Computed values

Y$_2$PdAg (P4/mmm), -2% isotropic strain within the (110) plane | DFT-PBEsol | energy relative to the unstrained cell: 7.093 meV/atom | mean in-plane stress, positive in tension: -2.650 GPa
B$_2$PAs (P-4m2), -3.6% uniaxial deformation along [100], cell otherwise fixed | DFT-PBEsol | energy relative to the unstrained cell: 19.77 meV/atom | uniaxial stress, positive in tension: -14.56 GPa
YScInN3 (P3m1), -2.25% biaxial strain in the (10-10) plane | DFT-PBEsol | energy relative to the unstrained cell: 16.36 meV/atom | mean in-plane stress, positive in tension: -9.370 GPa
ordered In$_{0.5}$Ga$_{0.5}$S$_{0.25}$Se$_{0.75}$ (Pm), (001) biaxial strain, ε$_∥$ = -3%, ε$_⊥$ = 0 | PET-OMat-S+D3(BJ) (machine-learned potential) | energy relative to the unstrained cell: 15.60 meV/atom | mean in-plane stress, positive in tension: -3.438 GPa
Al$_2$BP$_3$ (I-4m2), [110], [001] shear strain component = +2.25% | DFT (r2SCAN) | energy relative to the unstrained cell: 2.146 meV/atom | shear stress: 1.758 GPa
CuAu-ordered CuInS2 (P-4m2), +1% biaxial strain in the (001) plane | WC | energy relative to the unstrained cell: 0.767 meV/atom | mean in-plane stress, positive in tension: 0.757 GPa
Li$_2$AgAsS$_4$ (I-42m), +3% isotropic strain within the (100) plane | DFT (r2SCAN) | energy relative to the unstrained cell: 4.676 meV/atom | mean in-plane stress, positive in tension: 1.190 GPa
HfO$_2$ (P4$_2$/nmc), +4.5% uniaxial deformation along [001], cell otherwise fixed | DFT (r2SCAN) | energy relative to the unstrained cell: 18.35 meV/atom | uniaxial stress, positive in tension: 11.39 GPa
ordered Cs$_{0.5}$Rb$_{0.5}$LiZnO$_2$ (C222), ε_[001] = +1%, uniaxial | DFT-PBEsol | energy relative to the unstrained cell: 0.499 meV/atom | uniaxial stress, positive in tension: 1.112 GPa
MgSc2GeO6 (P-3m1), +1.6% biaxial strain in the (0001) plane | DFT-PBEsol | energy relative to the unstrained cell: 3.248 meV/atom | mean in-plane stress, positive in tension: 2.743 GPa
KTlTeSe$_4$ (Cm), +0.8% isotropic strain within the (001) plane | DFT-PBEsol | energy relative to the unstrained cell: 0.447 meV/atom | mean in-plane stress, positive in tension: 0.304 GPa
CsRb2At3 (P-3m1), +1% biaxial strain in the (0001) plane | MS0 | energy relative to the unstrained cell: 0.351 meV/atom | mean in-plane stress, positive in tension: 0.102 GPa